1. freestanding (111)-oriented monoclinic ZrO2 (P21/c) thin film with a thickness of 6 cation layers, bare, defects per 49 Å²: 2 Al on Zr and 1 V_O, dopant position: cation layer 2 (surface = 1): PBEsol on r2SCAN+rVV10 geometries (remark: the same calculation in r2SCAN+rVV10 missed its lab check) solute segregation energy E_segr from the film's mid-thickness (negative for favourable segregation) -0.383 eV per Al